We ran r2SCAN+rVV10 on monoclinic CdP2H6Br2 (space group C2/m, monoclinic) and found that its ΔH_f is -0.33 eV per atom.

When hexagonal BeRbAs (space group P63/mmc, hexagonal) is calculated with r2SCAN+rVV10, the ΔH_f is -0.50 eV per atom.

When tetragonal Ni2LaGe2 (space group I4/mmm, tetragonal) is calculated with r2SCAN meta-GGA, the ΔH_f is -0.70 eV per atom.

We ran r2SCAN meta-GGA on Eu2NF2 (space group P3m1) and found that its ΔH_f is -2.79 eV per atom.

When orthorhombic cobalt arsenic sulfide (CoAsS) (space group Pmn21, orthorhombic) is calculated with r2SCAN+rVV10, the ΔH_f is -0.52 eV per atom.

When trigonal GaBeAsI (space group P-3m1, trigonal) is calculated with HSE06+D3, the ΔH_f is -0.26 eV per atom.

When Mg3Cd (space group P63/mmc) is calculated with r2SCAN meta-GGA, the ΔH_f is -0.08 eV per atom. In experiments on Mg3Cd (P63/mmc), the formation enthalpy is -22.6 kJ/mol for Mg3Cd (DO19).

When C14 Ru2Sc is calculated with r2SCAN meta-GGA, the ΔH_f is -0.40 eV per atom.

We ran r2SCAN meta-GGA on rhombohedral InCo4Ce (space group R3m, rhombohedral) and found that its ΔH_f is -0.04 eV per atom.

When trigonal RhTeI (space group P3m1, trigonal) is calculated with vdW-DF-cx, the ΔH_f is -0.31 eV per atom.

When monoclinic barium hexaselenohypodiphosphate (Ba2P2Se6) (space group P21/c, monoclinic) is calculated with r2SCAN+rVV10, the ΔH_f is -1.22 eV per atom.

We ran r2SCAN meta-GGA on Ca3ScGe4 (space group Pmm2) and found that its ΔH_f is -0.72 eV per atom.